First-principles data

Within HSE06-D3(BJ)//r2SCAN+rVV10 with a CCSD(T) cluster correction, the reaction O-Al(OMe)2* + H2O → O-Al(OH)(OMe)* + MeOH (co-reactant's ligand exchange; following O-H* + Al(OMe)3 → O-Al(OMe)2* + MeOH; the grafted Al is bonded to one O and one OH of the surface) on α-cristobalite SiO₂(101) with a single-silanol density of 4.9 nm⁻² (1.63 nm² supercell) (remark: r2SCAN+rVV10 missed its lab check on barriers; the path ends above the lowest product, and the step's own rise may be far lower) is found to have an effective activation barrier E_eff (maximum height of any state above any preceding state, desorption included) of 2.03 eV.
Hydrogen at an interstitial site (Hᵢ) in Zn₂SnO₄ [#91] (μi = μi(pure element) for every species) was studied in r2SCAN with HSE06 band edges (remark: a lower state may be missing; not checked against measurements), where its formation energy ΔEf with the Fermi level at the center of the bandgap equals -0.81 eV and its favored charge state for the Fermi level at the gap center equals 1 e.
a parallel bilayer of H-WTe2 on SnS2 in AbC BcB stacking (sites lettered from the bottom, anions in capitals, strained to a common lattice) was studied in rev-vdW-DF2 (remark: not checked against measurements; rough, as the gap is nearly or fully closed), where its VBM energy with the top-side vacuum level set to zero equals -4.994 eV and its conduction band edge with respect to the vacuum level above the slab equals -4.981 eV.
The reaction Ga* + F* + SiBr4(g) → GaBr* + SiFBr3(g) at a top Ga atom (originally bonded to 5 F) on GaF3(01-12) at its fivefold site (2.01 nm² cell) was studied in r2SCAN+rVV10 (remark: not checked against measurements; a state may be metastable), where its ligand-uptake reaction energy equals -0.79 eV.
An H atom (neighbours In at 1.81 Å (which has 4 O), In at 1.90 Å (5 O); nearest O at 2.51 and 2.59 Å) at interstitial H (charge -1; as H on metal; nearest metals In at 1.8 Å, In at 1.9 Å, Zn at 2.7 Å, Zn at 3.4 Å and In at 3.4 Å) in amorphous 5:1:3 indium-gallium-zinc oxide was studied in r2SCAN (remark: such values missed their lab check, which had only other elements; a learned potential made the glass; usually not the lowest form at this charge; includes a lasting rearrangement of the glass), where its C_Q(²H) equals 0.071 MHz and its quadrupole asymmetry parameter η equals 0.13.
One impact of a neutral 25 eV O atom on bare Cu(111) (incident along the normal, on a line that passes 0.71 Å from Cu at the top and 1.90 Å from Cu at the top, slab at 0 K, depths below the host's highest atom, negative above it) was studied in r2SCAN molecular dynamics (remark: one trajectory, not a mean), where its instantaneous penetration depth of the projectile at 20.6 fs equals -0.48 Å, its instantaneous penetration depth of the projectile at 26 fs equals -0.60 Å, its instantaneous penetration depth of the projectile at 30.9 fs equals -0.87 Å, its instantaneous penetration depth of the projectile at 36 fs equals -1.22 Å, its instantaneous penetration depth of the projectile at 46.4 fs equals -2.11 Å and its instantaneous penetration depth of the projectile at 51.9 fs equals -2.52 Å.
Within HSE06 on r2SCAN geometries, an H atom (neighbours In at 1.82 Å (which has 5 O), In at 2.08 Å (5 O), In at 2.25 Å (5 O); nearest O at 2.29 and 2.46 Å) at an O vacancy with one H 3.4 Å away (charge -1; as H on metal; the missing O was bonded to 3 In and 1 Zn; the metals nearest to the vacant site are Zn at 1.6 Å, In at 1.9 Å, In at 1.9 Å, In at 2.8 Å and In at 3.4 Å) in amorphous In-Zn oxide (In:Zn = 1:1) (remark: such values missed their lab check, which had only other elements; a learned potential made the glass; it may ionize in a larger cell; metals trap two of the electrons, and in HSE06 such forms are almost never as stable as charge +1) is found to have a C_Q(²H) of 0.047 MHz and a quadrupole asymmetry parameter η of 0.69.
the reaction Sc(Me-amd)3* → Sc(CH3NC(CH3)NCH2)(Me-amd)2* + H* on Sc/Si-terminated ScSi(010) (axes c < a < b) (Me-amd: N,N'-dimethylacetamidinate) was studied in RPBE//rev-vdW-DF2, where its intrinsic activation energy of the surface step, from the adsorbed reactant equals 1.17 eV and its energy of the activated complex relative to the reactant in the gas phase equals 0.30 eV.
Within rev-vdW-DF2//r2SCAN+rVV10, the etch step Br2(g) → Br (on a further Ge) + Br (on the site's own Ge), with the surface's Ge-Ge and Ge-Ge (the named bond) parted, and Ge-H formed (the first reaction of Br2 near the Ge-Ge back bond of (*Ge)3GeH) on H-terminated Ge(111) (one H per surface Ge atom) (1.25 nm² surface cell) (remark: not checked against measurements) is found to have an E_ads of the reactant (negative if bound) of -0.46 eV and a ΔE (separated reactants → product) of -0.66 eV.
Within LAK on r2SCAN geometries, Zn₂SnO₄ (P₄₁₂₂) doped with 1.5×10^21 cm^-3 Ge on Sn sites (12.5% substitution) (periodic neutral impurities, r2SCAN lattice of the undoped host, spin-orbit coupling neglected) (remark: not checked against measurements) is found to have a computed Eg (undoped host) of 2.263 eV and a computed gap between occupied and unoccupied bands of the doped supercell at the sampled k-points of 2.205 eV.
The band of the Si-O stretch of OH bonded to Si (mixed with the bend of OH bonded to Si; motion of the slab's own bonds; the higher in wavenumber of 2 such; 2 modes per cell) at the reacting site before the step O-H* + MoO2Cl2 → O-MoO2Cl* + HCl on Si₀.₅Ge₀.₅(100) with OH bonded to each dimer's Si and H bonded to its Ge, alternating from side to side along the dimer row (cell area 1.2 nm²) was studied in PBEsol (remark: one random arrangement of the alloy), where its d_avg of the bonds involved in the stretching mode equals 1.670 Å.
Within PBEsol on HSE06 geometries, the complex formed by an oxygen vacancy defect and a germanium substitutional on zirconium (Vac_O–Ge_Zr) in baddeleyite (ZrO₂) (charge -1, spin 1/2, on the O site with 3 Zr at a mean 2.09 Å, about C1 symmetry, nucleus: O with 3 Zr at 2.07 to 2.16 Å, 2.93 Å from the atom with the most spin) is found to have a ¹⁷O Fermi contact term of -12.8 MHz, a ¹⁷O anisotropic HFCC A_aniso (A∥ = A_iso + 2A_aniso) of -1.94 MHz, an electric quadrupole interaction constant eQV_zz/h of O-17 of 0.68 MHz and a spin density integrated over the atom's Voronoi cell of 0.024 electrons.
Within RPBE//rev-vdW-DF2, the reaction SiH₃N(CH₃)₂* → N(CH₃)₂* + SiH₃* on Si-terminated tetragonal MoSi₂(112) precovered with 8.1 CO per nm² (surface cell area 1.24 nm²) (remark: the layer has a lower arrangement that the search missed; the surface itself rearranges; counts from the reactant's rearranged layer; the top may be too high, as its layer is in a higher form than the reactant's; may include a further rebuilding of the surface; it binds differently on the clean surface) is found to have a change in transition-state energy from the clean surface, with both energies relative to the gas of 3.68 eV.
Within dielectric-dependent range-separated hybrid r2SCAN, palladium adatom on free-standing single-layer 1T-PtS₂ is found to have a favoured charge state q for EF in the middle of the gap of 0.00 e, a most positive stable charge state of 1 e and a q_min (stable charge states) of -1 e.
a near-interface interstitial H atom in the pseudomorphic In₀.₅Ga₀.₅As-on-InP(001) stack (3.4 Å into InP off interface 1, relaxed to 1 P bond(s) at charge +1 and to 1 In bond(s) at charge -1) was studied in HSE06 (remark: one site in one model; its depth differs with its charge), where its total spin magnetisation in charge state -1 equals 0.00 Bohr magnetons, its distance from the H atom to its nearest bonded neighbor, In, in the -1 charge state equals 2.019 Å and its intrinsic atomic orbital charge, H atom, q = -1 equals -0.27 e.
the reaction AlCl3* → AlCl2* + Cl* on Al-terminated γ-TiAl(110) precovered with 8.8 Cl per nm² (1.37 nm² cell) was studied in harmonic transition-state theory on optB88-vdW//rev-vdW-DF2 (remark: the same calculation in rev-vdW-DF2 missed its lab check on clean surfaces' barriers; the surface itself rearranges; the layer rearranges into a higher form than its reference, and a lower one may exist; an adsorbed state may be short-lived; the layer has a lower arrangement that the search missed; the search may have missed a lower arrangement of the layer; may include a further rebuilding of the surface; the layer is metastable; only an estimate, as no saddle converged; may be too fast, as any rise to the separated fragments isn't counted), where its lg(k_fwd/s⁻¹) at 200 °C equals -0.1, its lg(k_fwd/s⁻¹) at 300 °C equals 2.1 and its lg(k_fwd/s⁻¹) at 400 °C equals 3.7.
Within DD-PBE0 on HSE06 geometries, Ca on Ga's site next to In on Ga's site in beta-Ga2O3 [C2/m] (charge 0, spin 1/2, on the Ga site with 6 O at a mean 2.00 Å and the Ga site with 6 O at a mean 2.00 Å, about C1 symmetry, nucleus: Ga with 4 O at 1.81 to 1.90 Å, 1.9 Å from the atom with the most spin) (remark: the isotropic part lacks core polarization) is found to have an isotropic hyperfine parameter a(⁶⁹Ga) of -74.3 MHz and a dipolar hyperfine coupling T(⁶⁹Ga) (A∥ = A_iso + 2T) of 2.02 MHz.
Chlorine at an interstitial site (Clᵢ) in zircon-type ZrSiO₄ was studied in r2SCAN with HSE06 band edges (remark: a lower state may be missing; a further charge may be stable), where its highest stable charge state equals 4 e.
An In atom (bonded to 5 O; 3.99 Å from the defect) at an O vacancy holding one H (charge +1; as H on metal; the missing O was bonded to 3 Ga; nearest metals Ga at 1.6 Å, Ga at 2.8 Å, Ga at 2.9 Å, In at 3.1 Å and Ga at 3.5 Å) in amorphous indium-gallium oxide (1:2 In:Ga) was studied in HSE06 on r2SCAN geometries (remark: such values missed their lab check, which had only other elements; a learned potential made the glass; the sign means little, as η is near 1), where its ¹¹⁵In nuclear quadrupole coupling constant (C_Q) equals 319 MHz.
The complex formed by a native oxygen interstitial and a lanthanum substitutional on aluminum (Oᵢ–La_Al) in α-Al₂O₃ [#167] (charge -1, spin 1/2, about C1 symmetry, nucleus: Al with 6 O at 1.80 to 2.05 Å, 2.41 Å from the atom with the most spin) was studied in DD-PBE0 on HSE06 geometries (remark: this charge is never the stable one), where its ²⁷Al quadrupolar coupling constant equals -6.65 MHz and its spin density integrated over the atom's Voronoi cell equals -0.007 electrons.
The complex formed by hydrogen at an interstitial site and a boron substitutional on aluminum (Hᵢ–B_Al) in wurtzite AlN (charge 0, spin 1/2, about Cs symmetry, nucleus: Al with 4 N at 1.89 to 1.93 Å, 3.13 Å from the atom with the most spin, mean of 2 alike) was studied in DD-PBE0 on HSE06 geometries (remark: this charge is never the stable one), where its ²⁷Al quadrupolar coupling constant equals 1.91 MHz and its spin density integrated over the atom's Voronoi cell equals 0.012 electrons.
A ruthenium substitutional on tin (Ru_Sn) in rutile SnO₂ (charge 0, spin 1, about D2h symmetry, nucleus: Sn with 6 O at 2.06 to 2.07 Å, 3.19 Å from the atom with the most spin, mean of 2 alike) was studied in r2SCAN on HSE06 geometries, where its spin density integrated over the atom's Voronoi cell equals -0.003 electrons.
Pca2₁ HfO₂ with 12.5% Y on cation sites and compensating vacancies on 3.12% of O sites, dopants filling adjacent cation planes perpendicular to the b axis in turn (Hf₂₈Y₄O₆₂ simulation cell under stress-free conditions, homogeneous 180° switching with the roles of the ferroelectric and spacer layers reversed) was studied in r2SCAN (remark: the same calculation in r2SCAN+rVV10 missed its lab check; real films switch at far lower fields), where its intrinsic Ec from the steepest slope of the path (forward) equals 12.2 MV/cm and its intrinsic coercive field from max. dE/dP along the path, backward switching equals 9.1 MV/cm.
An In atom (neighbours O at 2.13, 2.15, 2.17, 2.19 and 2.46 Å; H at 1.84 Å; nearest metal In at 2.98 Å; 1.84 Å from the defect) at an O vacancy holding one H (charge +1; as H on metal; the missing O was bonded to 3 In and 2 Zn; nearest metals Zn at 1.9 Å, In at 2.1 Å, In at 2.5 Å, In at 2.7 Å and Zn at 2.7 Å) in amorphous indium-zinc oxide (1:2 In:Zn) was studied in LAK on r2SCAN geometries (remark: such values missed their lab check, which had only other elements; a learned potential made the glass), where its ¹¹⁵In nuclear quadrupole coupling constant (C_Q) equals 200 MHz and its quadrupole asymmetry parameter η equals 0.32.
Within r2SCAN+rVV10, rhodium (100) surface, bare before adsorption, with 13.9 × 10¹⁴ H atoms/cm² adsorbed (1.15 nm² surface cell) (remark: from a provisional projection; its electronic state is in doubt; r2SCAN+rVV10's magnetism here may be an artefact) is found to have a back-bond strength as mean ICOHP before modification, Rh–Rh bonds that stay intact at surface Rh bonding to 2 added H of -1.33 eV and a post-modification mean ICOHP of surviving Rh-Rh back bonds at surface Rh bonded to 2 added H of -1.18 eV.
The complex formed by hydrogen at an interstitial site and a nitrogen substitutional on oxygen (Hᵢ–N_O) in B4 ZnO (net spin moment: 1 μB for charge +1, 0 μB for charge 0, metastable defect configuration for charge +1) was studied in HISS (remark: this method missed its lab check), where its (+/0) charge transition level above the VBM equals 0.83 eV and its donor ionization energy (+/0) equals 2.63 eV.
C-doped BP (F-43m, 3.12% of P sites substituted, 1.3×10²¹ cm⁻³) (periodic neutral impurities, r2SCAN lattice of the undoped host, spin-orbit coupling neglected) was studied in r2SCAN (remark: the same calculation in HSE06 missed its lab check), where its m*h,opt equals 0.419 m_0 and its unscreened free-carrier plasma energy equals 2.10 eV.
Gallium diffusion via vacancies in RhSi [#62] (Si-site species + V_Si pair, cell setting with b < a < c) was studied in r2SCAN, where its net Bader charge of the Ga atom in the transition state equals 0.52 e, its Ga magnetic moment at the saddle point equals 0 Bohr magnetons, its defect relaxation volume in the saddle-point configuration equals 0.5 Å³, its closest Ga-Si contact in the saddle-point configuration equals 2.38 Å and its closest Ga-Rh contact in the saddle-point configuration equals 2.40 Å.
Within HSE06 ΔSCF, an O atom (bonded to 1 Si at 1.63 Å and 1 Hf at 1.91 Å with an angle of 163°; 5.1 Å from the defect's centre; at the SiO2/HfO2 interface nearest the channel's lower face) at interstitial H (charge -1; 0.6 Å into the amorphous SiO2 from the SiO2/HfO2 interface nearest the channel's lower face) in a stack of HfO₂/SiO₂/Si(110) (remark: atoms' shifts narrowly missed their lab check; one small model of the interface) is found to have a defect-induced shift in the O 1s binding energy of the same atom of -0.19 eV.
Within r2SCAN, Mn substituting for Ti at the coincidence interface of C54 TiSi2(001) with Si-terminated 3C-SiC(111) (one solute atom per 0.59 nm², matched at 3:7 surface cells, rotated by 10.7°, SiC strained by 1.6% and 1%, with a the shortest axis and c the longest) (remark: this method missed its lab check; an idealized interface, with no sites tried inside the SiC) is found to have a change in ideal work of separation per segregant atom, Rice-Wang thermodynamic model, segregant on the TiSi₂ fracture surface (negative if embrittling) of -0.10 eV and a segregation-induced change in W_sep per unit area (solute staying on the TiSi₂ fracture surface) of -0.03 J m-2.
an O vacancy with added SH near the interface of amorphous SiO2 on amorphous InGaZnO4 (0.8 Å into the amorphous InGaZnO4 from interface 1) was studied in TASK (remark: one site in one model; a metastable level in HSE06; the glass itself may hold the carrier; the passivant doesn't stay bonded at the defect; includes a wider rearrangement of the stack; the same calculation in HSE06 missed its lab check), where its Et − Ev (+2/+1), a-InGaZnO₄ equals 0.20 eV.
A Ga atom (bonded to 4 O; to 6 O without the defect; 2.07 Å from the defect) at an O vacancy (charge +2; the missing O was bonded to 2 In and 1 Ga; nearest metals Ga at 2.1 Å, In at 2.5 Å, In at 2.7 Å, In at 3.1 Å and In at 3.2 Å) in amorphous indium-gallium oxide (3:1 In:Ga) was studied in LAK on r2SCAN geometries (remark: such values missed their lab check; a learned potential made the glass), where its ⁷¹Ga QCC (C_Q) equals 17.5 MHz.